Simulation summary

MoNb2V (space group Fm-3m, #225) was studied in r2SCAN, where its cell parameter a equals 6.375 Å, its mass per unit volume equals 8.528 g/cc and its average nearest-neighbor distance ⟨dNN⟩ equals 2.761 Å. CuGePt2 (space group Cmmm, #65) was studied in r2SCAN, where its lowest optical phonon frequency at Γ (imaginary shown as negative) equals -68.53 cm⁻¹. Ca2SSe (space group P4/mmm, #123) (under biaxial strain of +1.5% in the (001) plane, other dimensions fixed) was studied in PET-OMat-S+D3(BJ) (machine-learned potential), where its E(ε) − E(0) equals 4.662 meV per atom and its mean in-plane stress (negative in compression) equals 2.022 GPa. BaCdNi2 (space group R-3m, #166) was studied in LDA, where its mean density of states in a window of roughly ±0.2 eV centred on EF equals 0.621 states/eV per atom and its Fermi velocity averaged over the Fermi surface equals 4.783 10⁵ m/s. Within r2SCAN, Cs2MgIBr3 (space group Immm) is found to have a mean atomic volume of 40.2 Å^3/atom. Within r2SCAN, CuLa3Se7Sn (space group P6_3, #173) is found to have a mean atomic volume of 26.7 Å^3/atom. BaGeHIn (space group P3m1, #156) was studied in r2SCAN, where its enthalpy of formation equals -0.57 eV/atom. Within PBEsol, Mg3Cd2ZnSe6 (space group P3m1) is found to have an orientationally averaged effective hole mass (harmonic average) of 0.376 m_e, a G_Hill of 15.86 GPa, a Young's modulus E in the Hill approximation of 43.11 GPa, a stiffness matrix element C11 of 72.72 GPa and a stiffness matrix element C12 of 42.15 GPa. D022 VPd3 (space group I4/mmm) was studied in HSE06 (remark: doubtful: the run may have ended in a false, metastable or unconverged electronic or spin state), where its magnetization M equals 0.30 Bohr magnetons per atom. Br6CsMgSb (space group P312, #149) was studied in DSH, where its theoretical bandgap equals 5.09 eV. thortveitite-type Sc2Ge2O7 (space group C2/m) was studied in HSE06, where its theoretical bandgap equals 6.36 eV. GaVZn2 (space group P4/mmm, #123) was studied in PBEsol, where its electrical resistivity at 300 K equals 8.2 uOhm cm.